Calculated properties

With HSE06, we obtain for zinc blende ZnO a theoretical widest gap near the Fermi level of 2.370 eV and a theoretical gap between filled and empty levels of 2.370 eV. When it is measured, the band gap is 3.27 eV (zinc blende). With PET-OMAD-S (machine-learned potential), we obtain for rhombohedral Mg6As2PBr3 in R32, no. 155 a formation energy of -0.8 eV per atom. With PBEsol, we obtain for orthorhombic palladium platinum germanide PdPtGe2 in Pmn2_1, no. 31 a volume of 16 Å³ per atom. Calculations on KTlTiF6 in P3m1 with PBEsol yield a static dielectric constant of 18. Calculations on an atomically thin sheet of monoclinic tin platinum sulfide SnPtS4 in P2/m, no. 10 (1L) with SevenNet-0+D3(BJ) (machine-learned potential) yield a cleavage energy of 0.5 J/m². With PBEsol, we obtain for tetragonal ordered Sc0.5In0.5N in P4/mmm, no. 123 (remark: doubtful) a hole mass (harmonic mean over directions) of 0.509 m_e. With PBE+D3(BJ), we obtain for Sn substituting for Ga (site 2 of 4) in Ga4As3Sb in R3m (25% Sn) a theoretical gap between filled and empty levels of 0.000 eV. Calculations on ilmenite-type NiMnO3 with PBEsol yield a lattice constant a of 4.839 Å and a lattice constant c of 13.35 Å. When NiMnO3 (R-3) is measured, a = 4.905 Å (ilmenite, 298 K). With PW91, we obtain for Ge incorporated on the Sn sublattice (site 2 of 2) in orthorhombic Ag5NiSn2 intermetallic in Pmm2, no. 25 (25% Ge substitution) a density of states within about 0.4 eV of the Fermi level of 0.359 states/eV per atom. Calculations on the (10-10) surface of Hf3CN2 in P6322 (14.2 Å film) with PBE (remark: doubtful: it includes the strain energy of another functional's geometry) yield a surface energy of 3.2 J/m². Calculations on L10 CoNi in P4/mmm with PBEsol yield a density of states within about 0.2 eV of the Fermi level of 1.086 states/eV per atom, a mean Fermi velocity of 3.414 10⁵ m/s, a spin polarisation near the Fermi level of -73.92 % and a largest spin moment on one atom of 1.765 μB. Experiment gives CoNi (Fm-3m) an ordered moment of 1.8 μB (for Co, neutron diffraction). With PBEsol, we obtain for the (100) surface of TiIrSi2 in Pmn21 (5.9 Å film) a density of states within about 0.2 eV of the Fermi level of 0.624 states/eV per atom. With PBE, we obtain for trigonal cesium palladium carbide Cs2PdC2(11-20) surface in P-3m1, no. 164 (11.5 Å thin film) a theoretical smallest direct gap of 1.517 eV. With AM05, we obtain for Zn incorporated on the Al sublattice in trigonal Al2Cu intermetallic in P-3m1, no. 164 (5.56% Zn substitution) a density of states within about 0.4 eV of the Fermi level of 0.280 states/eV per atom. Calculations on monoclinic AlGa2NAs2 in Pm, no. 6 with PBE+D4 yield a theoretical gap between filled and empty levels of 0.000 eV. Calculations on Ga incorporated on the Si sublattice (next to 2 C) in orthorhombic Si3CGe2 in Imm2, no. 44 ((001) biaxial strain ε_∥ = +1.6% (ordered-cell indexing), 6.67% Ga) with PBEsol yield a lattice constant a of 3.657 Å, a lattice constant b of 11.12 Å, a lattice constant c of 5.148 Å, a mean distance from the doped site to its 2 nearest neighbours of 2.275 Å and a change in volume per atom of 1.054 %. With SCAN, we obtain for the (010) surface of Ga3PAs2 in Imm2 (5.9 Å film) (remark: doubtful: it includes the strain energy of another functional's geometry) a surface energy of 0.8 J/m². With PBEsol, we obtain for monoclinic Al2GaB5N8 in Pm, no. 6 a mean distance from Al to its 4 nearest neighbours of 1.806 Å. Calculations on Al incorporated on the C sublattice in orthorhombic lithium carbide LiC in Immm, no. 71 (1 of 16 replaced) with PBE yield a net spin moment of the cell of 0.999 μB and a largest spin moment on one atom of 0.052 μB. Calculations on orthorhombic tungsten molybdenum silicide W2MoSi6 in C222, no. 21 with PBEsol yield a lattice constant a of 4.579 Å, a lattice constant b of 7.938 Å and a lattice constant c of 6.601 Å. Calculations on Sn incorporated on the Bi sublattice in a sheet of BiOBr (1 of 8 replaced) with PBE (remark: doubtful) yield an ionization energy of 6.5 eV. With PBEsol, we obtain for N substituting for O (next to 2 Ge and 1 Sn) in GeSnO4 in Cmmm (1 in 16) (remark: doubtful) a largest spin moment on one atom of 0.586 μB. Calculations on monoclinic vanadium niobium selenide VNbSe4 in P2_1/c, no. 14 with r2SCAN yield a density of states within about 0.4 eV of the Fermi level of 0.401 states/eV per atom, a spin polarisation near the Fermi level of 60.80 % and a largest spin moment on one atom of 1.653 μB. With HSE06@PBE, we obtain for α-GaAgO2(11-20) surface (4.5 Å thin film) an electron affinity of 4.2 eV.